Simulation summary

r2SCAN+U predicts that Rb2UBr4Cl2 [C2/m] has a formation energy from the elements of -2.0 eV/atom.